SrP$_5$ [Pnma, No. 62]
functional: r2SCAN
states at the Fermi level per eV per atom of its element (Sr 4d): 0.042
states at the Fermi level per eV per atom of its element (P 3p): 0.062

Ba$_2$PbAs$_2$O$_6$ [R$\bar{3}$m, No. 166]
functional: r2SCAN
electron mass (in the ab plane): 1.3 m_e
electron mass (along c): 0.79 m_e

Cu$_2$RuGa [P4/mmm, No. 123]
functional: r2SCAN
width of hyperbolic range: 0.00 eV
mean interband ε2 from 800 to 2500 nm: 24

Ba$_8$PtAg$_2$In [P2/m, No. 10]
functional: r2SCAN
nearest neighbours (Ba–Pt): 3.12 Å
nearest neighbours (Ba–Ag): 3.38 Å
nearest neighbours (Ba–In): 3.45 Å

Rb$_2$Pb(CO$_3$)$_2$ [R$\bar{3}$m, No. 166]
functional: r2SCAN+SOC
r2SCAN gap with the coupling: 3.47 eV

Ba$_2$AlBiAs [P2$_1$/m, No. 11]
functional: r2SCAN+rVV10
elastic constant (C11): 43.7 GPa
elastic constant (C12): 10.8 GPa
elastic constant (C13): 19.8 GPa
elastic constant (C22): 39.1 GPa
elastic constant (C23): 22.1 GPa
elastic constant (C33): 50.5 GPa

LaY$_2$Pd [Cmcm, No. 63]
functional: r2SCAN
electrons per atom (filled shells, La 5d): 2.4
band centre from the Fermi level (filled shells, La 5d): -1.22 eV
electrons per atom (filled shells, La 4f): 0.1
band centre from the Fermi level (filled shells, La 4f): -1.23 eV
electrons per atom (filled shells, Y 4d): 1.9
band centre from the Fermi level (filled shells, Y 4d): -1.31 eV

La$_5$Mg$_2$Mn$_3$O$_{15}$ [P$\bar{1}$, No. 2]
functional: r2SCAN+U
nearest neighbours (Mn–O): 1.90 Å
nearest neighbours (Mg–O): 2.03 Å
nearest neighbours (La–O): 2.42 Å

LaCoPd$_2$Ga$_4$ [R$\bar{3}$m, No. 166]
functional: r2SCAN
plasma frequency: 3.65 eV
rms Fermi velocity: 4.70 ×10⁵ m/s
resistivity times mean free path: 18.4 ×10⁻¹⁶ Ω m²
lowest plasma frequency: 2.41 eV
highest plasma frequency: 4.13 eV
resistivity times mean free path along best axis: 14.8 ×10⁻¹⁶ Ω m²

Co2NpCl8 [C2/c]
functional: r2SCAN+U+rVV10
volume: 23.0 Å³ per atom

Ni$_5$Ir [P$\bar{6}$2m, No. 189]
functional: r2SCAN
colour CIELAB (L*): 86
colour CIELAB (a*): 0.00
colour CIELAB (b*): 1
colour CIELAB (C*): 1

Sr2Ag4ZnSn3 [P-4m2]
functional: r2SCAN
volume: 24.5 Å³ per atom

Sc2MoInC [P4/mmm]
functional: r2SCAN
reflectance (450 nm): 44 %
reflectance (550 nm): 46 %
reflectance (633 nm): 55 %
reflectance (650 nm): 57 %

Zr$_4$W$_2$Al$_3$C$_3$ [C2/c, No. 15]
functional: r2SCAN
states at the Fermi level per eV per atom of its element (Zr 4d): 0.48
states at the Fermi level per eV per atom of its element (W 5d): 0.54
states at the Fermi level per eV per atom of its element (Al 3p): 0.13
states at the Fermi level per eV per atom of its element (C 2p): 0.065

Fr$_2$(NH$_3$)H$_2$ [Cm, No. 8]
functional: r2SCAN shifted to the HSE06 gap
refractive index at 589 nm (at 13° from c): 1.73
refractive index at 589 nm (along b): 1.74
refractive index at 589 nm (at 20° from a): 1.76

ordered K$_{1.5}$Na$_{0.5}$AgSb [Pm, No. 6]
functional: r2SCAN+rVV10
hole mass (at 7° from c): 1.1 m_e
hole mass (along b): 1.6 m_e
hole mass (at 7° from the normal to the bc plane): 2.8 m_e

Sc3BSb [Pm-3m]
functional: r2SCAN
elastic constant (C11): 207 GPa
elastic constant (C12): 28.3 GPa
elastic constant (C44): 63.5 GPa

In3SbSe2 [I4/mmm]
functional: r2SCAN+rVV10
plasma frequency: 5.51 eV
rms Fermi velocity: 9.67 ×10⁵ m/s
resistivity times mean free path: 16.8 ×10⁻¹⁶ Ω m²
lowest plasma frequency: 4.50 eV
highest plasma frequency: 5.95 eV
resistivity times mean free path along best axis: 14.0 ×10⁻¹⁶ Ω m²

NiRu$_3$P$_4$ [Pm, No. 6]
functional: r2SCAN
field gradient Vzz (Ni): 2.25 ×10²¹ V/m²
field gradient's asymmetry (Ni): 0.66
quadrupole coupling size (Ni): 8.82 MHz
highest NQR line (Ni): 4.72 MHz

Ca3Ag3Sb2P [P-62m]
functional: r2SCAN
bulk modulus: 59 GPa

PdCu5 [Amm2]
functional: r2SCAN
computed band gap: 0.00 eV

MoNiAu2 [P4mm]
functional: r2SCAN
volume: 15.2 Å³ per atom

La$_3$ZnO$_6$ [Cmc2$_1$, No. 36]
functional: r2SCAN
energy of formation: -3.02 eV per atom

gamma-tricalcium phosphate
functional: r2SCAN
distance to the next valence band: 0.00 eV

YScAu [Pnma, No. 62]
functional: r2SCAN
permittivity at 633 nm (ε1): -1.8
permittivity at 633 nm (ε2): 15

CrNi$_5$Rh$_2$ [I4/mmm, No. 139]
functional: r2SCAN
nearest neighbours (Cr–Ni): 2.50 Å
nearest neighbours (Ni–Ni): 2.50 Å
nearest neighbours (Ni–Rh): 2.56 Å

Y$_2$Ag$_7$ [Cmcm, No. 63]
functional: r2SCAN
electrons per atom (filled shells, Y 4d): 2.1
band centre from the Fermi level (filled shells, Y 4d): -2.23 eV
electrons per atom (filled shells, Ag 4d): 9.8
band centre from the Fermi level (filled shells, Ag 4d): -5.05 eV

KLiMnSe2 [I-4m2]
functional: r2SCAN
energy of formation: -1.30 eV per atom

LaAgSn$_2$ [P4/nmm, No. 129]
functional: r2SCAN
electrons per atom (filled shells, Sn 5s): 1.5
band centre from the Fermi level (filled shells, Sn 5s): -6.92 eV
electrons per atom (filled shells, Sn 5p): 2.7
band centre from the Fermi level (filled shells, Sn 5p): -1.93 eV

C12H7Cl3 [P-1]
functional: r2SCAN+rVV10
energy of formation: -0.04 eV per atom

SrAu$_{10}$In$_2$ [Fmmm, No. 69]
functional: r2SCAN
nearest neighbours (Au–Au): 2.76 Å
nearest neighbours (Au–In): 2.84 Å
nearest neighbours (Sr–Au): 3.23 Å

LiInPu$_2$Cl$_8$ [P2/m, No. 10]
functional: r2SCAN+rVV10
electron mass (along b): 38 m_e